Compound & Theory & Remark & Result \\
\hline
La3Pd/SiO2 & DFT-r2SCAN & a learned potential made the glass & effective work function (EWF) 3.185 eV; Φm of the separated electrode 2.592 eV \\
crystalline TaAlN2/Al2O3, with 4.5 interfacial O atoms per nm² & DFT-r2SCAN & a learned potential made the glass; this method failed its lab check & effective work function (EWF) 4.047 eV \\
CuRe/SiO2 & DFT-r2SCAN & a learned potential made the glass & effective work function (EWF) 3.940 eV; Φm of the separated electrode 4.215 eV; W_sep (unrelaxed) 0.582 J m-2 \\
SbSr/HfO2 & DFT-r2SCAN & a learned potential made the glass; this method failed a lab check: effective work function on HfO₂ & effective work function (EWF) 3.493 eV \\
AlMg/HfO2 & DFT-r2SCAN & a learned potential made the glass; this method failed a lab check: effective work function on HfO₂ & effective work function (EWF) 3.433 eV \\
crystalline Al3W/Al2O3, with 2 interfacial O atoms per nm² & DFT-r2SCAN & a learned potential made the glass; this method failed its lab check & effective work function (EWF) 3.974 eV \\
Hf3Sc on amorphous HfO2 & DFT-r2SCAN & a learned potential made the glass; this method failed a lab check: effective work function on HfO₂ & effective work function (EWF) 3.480 eV \\
AlCu/ZrO2 & DFT-r2SCAN & a learned potential made the glass; this method failed a lab check: effective work function on HfO₂ & effective work function (EWF) 3.696 eV \\